We ran HSE on V_{S}^0 (site 4 of 7) in Mo3Re2S7Te3 (Cm) (30-atom supercell, referenced to the pure elements) (remark: doubtful: it includes the strain energy of another functional's geometry) and found that its defect formation energy is 2.01 eV. When S_{Se}^0 (site 2 of 3) in TaW3S2Se6 (P-6m2) (48-atom supercell, referenced to the pure elements) is calculated with rev-vdW-DF2 (remark: doubtful: it includes the strain energy of another functional's geometry), the defect formation energy is -0.71 eV. We ran HSE on a neutral Sn vacancy (site 1 of 3) in La2Pd3IrSn4 (P-4m2) (30-atom cell, from the pure elements) (remark: doubtful: it includes the strain energy of another functional's geometry) and found that its defect formation energy is 2.42 eV. We ran PET-OMat-S (machine-learned potential) on Ca_{Sn}^0 in Ca3Ni4Sn4 (I-43m) (33-atom supercell, referenced to the pure elements) and found that its defect formation energy is 1.28 eV. When V_{S}^0 (next to 2 Mo and 1 Nb) in a sheet of NbW2Mo2S10 (30-atom supercell, referenced to the pure elements) is calculated with SevenNet-l3i5 (machine-learned potential), the defect formation energy is 2.11 eV. When V_{Ga}^0 in ordered Sc0.75Ga0.25N (C2/m) (32-atom supercell, referenced to the pure elements) is calculated with r²SCAN, the defect formation energy is 5.94 eV. When V_{Ga}^0 (site 4 of 4) in Ga9NAs8 (P31m) (36-atom supercell, referenced to the pure elements) is calculated with r2SCAN+D3(BJ)-ATM (remark: doubtful), the defect formation energy is 3.23 eV. We ran mBEEF on a neutral Nb vacancy in NbRhNi4 (F-43m) (24-atom cell, from the pure elements) (remark: doubtful: it includes the strain energy of another functional's geometry) and found that its defect formation energy is 4.64 eV. When V_{Y}^0 (4-fold site) in Y4InS2 (P2_1/m) (28-atom supercell, referenced to the pure elements) is calculated with HSE (remark: doubtful: it includes the strain energy of another functional's geometry), the defect formation energy is 2.34 eV. When Hf_{Ti}^0 in ordered Hf0.5Ti0.5FeIrGa (P-4m2) (32-atom supercell, referenced to the pure elements) is calculated with GGA-PBEsol, the defect formation energy is 0.34 eV. When Cu_{Y}^0 in Y2Pt3CuGe4 (P-4m2) (30-atom supercell, referenced to the pure elements) is calculated with HSE (remark: doubtful: it includes the strain energy of another functional's geometry), the defect formation energy is 4.42 eV. When a neutral Ti vacancy (next to 3 Cu, 6 Ga and 4 Ti) in Ti3CuGa3 (C2/m) (42-atom cell, from the pure elements) is calculated with HSE (remark: doubtful: it includes the strain energy of another functional's geometry), the defect formation energy is 2.29 eV. We ran HSE on Sr_{Ca}^0 in Sr2CaWN4 (Pmn2_1) (32-atom supercell, referenced to the pure elements) and found that its defect formation energy is 0.27 eV. When a neutral C interstitial in HfRuGa5 (P4/mmm) (28-atom cell, from the pure elements) is calculated with mBEEF (remark: doubtful: it includes the strain energy of another functional's geometry), the defect formation energy is 1.53 eV. When a neutral Sb interstitial in Ba2MgSbO6 (Fm-3m) (30-atom cell, from the pure elements) is calculated with DFT-LDA (remark: doubtful: it includes the strain energy of another functional's geometry), the defect formation energy is 0.33 eV. When V_{Ti}^0 in MgTiGa2 (P4/mmm) (32-atom supercell, referenced to the pure elements) is calculated with GGA-PBEsol, the defect formation energy is 1.28 eV. We ran MACE-MPA-0 (machine-learned potential) on a neutral Ni-on-Ta antisite in TaNi5 (F-43m) (24-atom cell, Ni-rich) and found that its defect formation energy is 1.69 eV. When V_{Se}^0 (3-fold site) in Cs2SrSn2Se4 (C2/m) (27-atom supercell, referenced to the pure elements) is calculated with GGA-PBEsol, the defect formation energy is 2.32 eV. When a neutral Rh vacancy in PdRhSe3 (R-3) (30-atom cell, from the pure elements) is calculated with r2SCAN+D3(BJ)-ATM, the defect formation energy is 1.65 eV. When V_{S}^0 (next to 1 Ag, 2 In and 1 Mg) in Mg2AgInS4 (Cm) (32-atom supercell, referenced to the pure elements) is calculated with SevenNet-l3i5 (machine-learned potential), the defect formation energy is 2.30 eV. When Al_{Ga}^0 (site 1 of 3) in Ga3Al5N7P (P3m1) (48-atom supercell, referenced to the pure elements) is calculated with r²SCAN, the defect formation energy is -1.91 eV. When v_{Br}^0 in VBr2I (Cmcm) (32-atom supercell, referenced to the pure elements) is calculated with SevenNet-0 (machine-learned potential) (remark: doubtful: it includes the strain energy of another functional's geometry), the defect formation energy is 1.58 eV. When C_{i}^0 in Zr8NO3 (C2/m) (36-atom supercell, referenced to the pure elements) is calculated with r²SCAN, the defect formation energy is -1.32 eV. When V_{S}^0 in Pb6S2SeTe3 (C2/m) (36-atom supercell, referenced to the pure elements) is calculated with HSE (remark: doubtful: it includes the strain energy of another functional's geometry), the defect formation energy is 2.28 eV. When V_{N}^0 in Ti3InN (Cmmm) (30-atom supercell, referenced to the pure elements) is calculated with HSE (remark: doubtful: it includes the strain energy of another functional's geometry), the defect formation energy is 4.90 eV. We ran r²SCAN on V_{Br}^0 in CsO4Br (I4_1/amd) (24-atom supercell, referenced to the pure elements) and found that its defect formation energy is 0.42 eV. When O_{i}^0 in Hf4SnC2Bi (P-6m2) (32-atom supercell, referenced to the pure elements) is calculated with r²SCAN (remark: doubtful), the defect formation energy is -2.46 eV. When V_{Al}^0 in Ca2RhAl3 (R-3m) (24-atom supercell, referenced to the pure elements) is calculated with PET-OMat-S (machine-learned potential), the defect formation energy is 1.46 eV. When Sr_{Mn}^0 in Sr2MnS2F2 (P-4m2) (28-atom supercell, referenced to the pure elements) is calculated with r²SCAN (remark: doubtful: it includes the strain energy of another functional's geometry), the defect formation energy is -0.11 eV. We ran r2SCAN+D3(BJ)-ATM on H_{i}^0 in Ca2RuZn3 (R-3m) (24-atom supercell, referenced to the pure elements) and found that its defect formation energy is -0.32 eV. When a neutral Xe interstitial in Ca2TiO4 (Fddd) (28-atom cell, from the pure elements) is calculated with HSE (remark: doubtful: it includes the strain energy of another functional's geometry), the defect formation energy is 4.92 eV. When Cu_{Al}^0 (5-fold site) in La2CuZn4Al3 (P-4m2) (30-atom supercell, referenced to the pure elements) is calculated with MACE-MPA-0 (machine-learned potential), the defect formation energy is 0.52 eV.